Computed values

hcp Gd(0001) surface, 5.8 Å thick film by revPBE => net moment 8.2 μB per atom
Mn3Sn(0001) surface (P63/mmc, no. 194), 6.4 Å thick film by RPBE => net moment 1.6 μB per atom
CoNi3B2 (Fmm2, no. 42) by LDA => net moment 0.1 μB per atom
Ta2VS6, two-dimensional crystal by PBE => net moment 0.2 μB per atom